First-principles data

1. silicon carbide (space group P-6m2): PBE (remark: doubtful: it includes the strain energy of another functional's geometry) energy relative to the P63mc structure 1305 meV/atom